Simulation summary

Task: estimate the r2SCAN + Landauer transport result for the Σ17 (223)[1-10] symmetric tilt grain boundary in bcc W (remark: this method missed its lab check; may not be converged).
Answer: specific resistance (resistance × area) 1.29 fΩ m², electron reflection coefficient R (mean) 51.9 % and G/A (Landauer) 0.4036 ×10¹⁵ S/m²

Task: estimate the LAK + Landauer transport result for the Σ29 (423)[11-2] symmetric tilt grain boundary in bcc Mo (remark: the same calculation in r2SCAN missed its lab check).
Answer: specific resistance (resistance × area) 0.881 fΩ m², electron reflection coefficient R (mean) 50.3 % and G/A (Landauer) 0.5717 ×10¹⁵ S/m²

Task: estimate the LAK + Landauer transport result for the (20-21) twin boundary of MoP with the WC structure (remark: the same calculation in r2SCAN missed its lab check on pure metals' clean boundaries).
Answer: specific resistance (resistance × area) 1.82 fΩ m², electron reflection coefficient R (mean) 53.0 % and G/A (Landauer) 0.2914 ×10¹⁵ S/m²

Q: What does r2SCAN + Landauer transport give for the 45.0° [110] (-2 2 7)/(-5 5 3) asymmetric tilt grain boundary in CsCl-type NiAl (remark: this method missed its lab check on pure metals' clean boundaries)?
A: The specific resistance (resistance × area) is 0.861 fΩ m², the R̄ (incident from (-2 2 7) grain) is 45.6 %, the R̄ (incident from (-5 5 3) grain) is 48.7 % and the G/A (Landauer) is 0.5476 ×10¹⁵ S/m².

Q: What does r2SCAN + Landauer transport give for the asymmetric 43.1° grain boundary (3 -15 5)/(13 -9 3) (Σ37) in fcc Rh (remark: this method missed its lab check)?
A: The specific resistance (resistance × area) is 0.416 fΩ m², the R̄ (incident from (3 -15 5) grain) is 49.8 %, the R̄ (incident from (13 -9 3) grain) is 48.9 % and the G/A (Landauer) is 1.188 ×10¹⁵ S/m².

Task: estimate the LAK + Landauer transport result for N at 12.3 atoms per nm² sandwiched between hcp Ru(0001) leads (listed from the bottom up, close-packed rows parallel) (remark: the same calculation in r2SCAN missed its lab check on sharp joins of pure metals; an idealized interface).
Answer: specific resistance (resistance × area) 1.17 fΩ m², electron reflection coefficient R (mean) 66.7 % and G/A (Landauer) 0.5685 ×10¹⁵ S/m²

Task: estimate the LAK + Landauer transport result for the 25.9°[111] (-9 16 -7)/(-1 1 0) ATGB in fcc Cu (remark: the same calculation in r2SCAN missed its lab check; a form of nearly equal energy has another resistance).
Answer: specific resistance (resistance × area) 0.178 fΩ m², R̄ (incident from (-9 16 -7) grain) 15.3 %, R̄ (incident from (-1 1 0) grain) 18.7 % and G/A (Landauer) 0.9530 ×10¹⁵ S/m²

Q: What does r2SCAN + Landauer transport give for the Σ99 (771)[1-10] symmetric tilt grain boundary in fcc Ir (remark: this method missed its lab check)?
A: The specific resistance (resistance × area) is 0.422 fΩ m², the electron reflection coefficient R (mean) is 45.8 % and the G/A (Landauer) is 1.086 ×10¹⁵ S/m².

Task: estimate the PBEsol + Landauer transport result for the Σ9 (110) twist grain boundary in bcc Ta (remark: the same calculation in r2SCAN missed its lab check; may include another fault beside the boundary).
Answer: specific resistance (resistance × area) 0.981 fΩ m², electron reflection coefficient R (mean) 63.3 % and G/A (Landauer) 0.6455 ×10¹⁵ S/m²

Q: What does r2SCAN + Landauer transport give for an asymmetric Σ75 (3 -4 0)/(2 -11 10) coincidence site lattice boundary of 52.2° misorientation in CsCl-type RhAl with Rh substituted for Al (lowest arrangement found, 3.01 antisite atoms per nm²) (remark: this method missed its lab check on pure metals' clean boundaries)?
A: The specific resistance (resistance × area) is 5.03 fΩ m², the R̄ (incident from (3 -4 0) grain) is 67.8 %, the R̄ (incident from (2 -11 10) grain) is 67.7 % and the G/A (Landauer) is 0.1347 ×10¹⁵ S/m².

Q: What does LAK + Landauer transport give for an asymmetric Σ75 (3 -4 0)/(2 -11 10) coincidence site lattice boundary of 52.2° misorientation in CsCl-type IrAl with Al substituted for Ir (lowest arrangement found, 1.49 antisite atoms per nm²) (remark: the same calculation in r2SCAN missed its lab check on pure metals' clean boundaries; may not be converged)?
A: The specific resistance (resistance × area) is 10.8 fΩ m², the electron reflection coefficient R (mean) is 75.2 % and the G/A (Landauer) is 0.06965 ×10¹⁵ S/m².

Q: What does PBEsol + Landauer transport give for the hcp-Re (21-32) twin GB (remark: the same calculation in r2SCAN missed its lab check)?
A: The specific resistance (resistance × area) is 1.16 fΩ m², the electron reflection coefficient R (mean) is 58.3 % and the G/A (Landauer) is 0.5045 ×10¹⁵ S/m².